Calculated properties

At the PBE0-D3(BJ)//ωB97X-D3(BJ) level, the gas-phase formation of ZrH3Cl and HCl from ZrH2Cl2 and H2 by protonolysis (remark: the same calculation in ωB97M-V missed its lab check on transition metals' reaction enthalpies) shows a reaction enthalpy ΔHr (298 K) of 206.5 kJ mol⁻¹.
According to PBE0-D3(BJ)//ωB97X-D3(BJ), gas-phase Sb(N(CH3)2)3 + O -> Sb(CH3NCH2)(N(CH3)2)2 + OH has a reaction enthalpy ΔHr (298 K) of -60.4 kJ mol⁻¹.
At the PW6B95-D3(BJ)//ωB97X-D3(BJ) level, the gas-phase ligand metathesis Sc(N(CH3)2)3 + SiH2Cl2 ⟶ Sc(N(CH3)2)2Cl + SiH2ClN(CH3)2 (remark: not checked against measurements) shows a reaction enthalpy ΔHr (298 K) of -107.9 kJ mol⁻¹.
At the ωB97M(2)//PBE0-D3(BJ) level, the gas-phase reaction cyclo[CH2CH2CHCHCHCHCHCH] → cyclo[CCHCH2CHCHCHCHCH] + H2 (remark: not checked against measurements; a species has a lower, rearranged form) shows a heat of reaction, ΔH, at 298 K of 121.7 kJ mol⁻¹.
According to r2SCAN-D4//ωB97X-D3(BJ), the gas-phase protolysis NbCp(CO)4 + HCl → NbCl(CO)4 + CpH (remark: the same calculation in ωB97M-V missed its lab check on transition metals' reaction enthalpies) has a reaction enthalpy ΔHr (298 K) of 91.1 kJ mol⁻¹.
At the ωB97M-V//ωB97X-D3(BJ) level, the bimolecular gas-phase exchange Ti(C2H5)2F2 + Zn(C2H5)2 → Ti(C2H5)3F + Zn(C2H5)F (remark: not checked against measurements) shows a reaction enthalpy ΔHr (298 K) of 107.3 kJ mol⁻¹, a reaction Gibbs energy ΔrG at 100 °C and 1 bar of 106.8 kJ mol⁻¹, a reaction Gibbs energy ΔrG at 200 °C and 1 bar of 106.8 kJ mol⁻¹, a reaction Gibbs energy ΔrG at 300 °C and 1 bar of 106.7 kJ mol⁻¹ and a reaction Gibbs energy ΔrG at 400 °C and 1 bar of 106.6 kJ mol⁻¹.
According to ωB97M-V//ωB97X-D3(BJ), the gas-phase protolysis AlH(CH3)2 + HN(CH3)2 → AlH(N(CH3)2)(CH3) + CH4 has a reaction enthalpy ΔHr (298 K) of -101.1 kJ mol⁻¹, a reaction Gibbs energy ΔrG at 100 °C and 1 bar of -86.6 kJ mol⁻¹, a reaction Gibbs energy ΔrG at 200 °C and 1 bar of -83.0 kJ mol⁻¹, a reaction Gibbs energy ΔrG at 300 °C and 1 bar of -79.3 kJ mol⁻¹ and a reaction Gibbs energy ΔrG at 400 °C and 1 bar of -75.7 kJ mol⁻¹.
According to ωB97M-V//ωB97X-D3(BJ), the gas-phase protolysis ReCl5 + HN(CH3)2 → Re(N(CH3)2)Cl4 + HCl (remark: this method missed its lab check on transition metals' reaction enthalpies; strong spin-orbit coupling is left out) has a reaction enthalpy ΔHr (298 K) of -64.4 kJ mol⁻¹, a reaction Gibbs energy ΔrG at 100 °C and 1 bar of -59.9 kJ mol⁻¹, a reaction Gibbs energy ΔrG at 200 °C and 1 bar of -58.2 kJ mol⁻¹, a reaction Gibbs energy ΔrG at 300 °C and 1 bar of -56.7 kJ mol⁻¹ and a reaction Gibbs energy ΔrG at 400 °C and 1 bar of -55.2 kJ mol⁻¹.
At the ωB97M-V//ωB97X-D3(BJ) level, the bimolecular gas-phase exchange SiHCl3 + In(CH3)3 → SiCl3CH3 + InH(CH3)2 (remark: not checked against measurements) shows a reaction enthalpy ΔHr (298 K) of -45.2 kJ mol⁻¹, a reaction Gibbs energy ΔrG at 100 °C and 1 bar of -40.2 kJ mol⁻¹, a reaction Gibbs energy ΔrG at 200 °C and 1 bar of -39.5 kJ mol⁻¹, a reaction Gibbs energy ΔrG at 300 °C and 1 bar of -39.0 kJ mol⁻¹ and a reaction Gibbs energy ΔrG at 400 °C and 1 bar of -38.6 kJ mol⁻¹.
According to PW6B95-D3(BJ)//ωB97X-D3(BJ), the formation of RuH(CH2CHCH2)2(NH2) from Ru(CH2CHCH2)2 and NH3 by gas-phase oxidative addition (remark: the same calculation in ωB97M-V missed its lab check on transition metals' reaction enthalpies) has a reaction enthalpy ΔHr (298 K) of -31.4 kJ mol⁻¹.
According to CCSD(T)//ωB97X-D3(BJ), the gas-phase ligand exchange IrF6 + GeH4 → IrHF5 + GeH3F (remark: not checked against measurements; strong spin-orbit coupling is left out) has a reaction enthalpy ΔHr (298 K) of -71.4 kJ mol⁻¹.
According to CCSD(T)//ωB97X-D3(BJ), the bimolecular gas-phase exchange ZrF4 + SiH2Cl2 → ZrHF3 + SiHCl2F (remark: not checked against measurements) has a reaction enthalpy ΔHr (298 K) of 75.8 kJ mol⁻¹.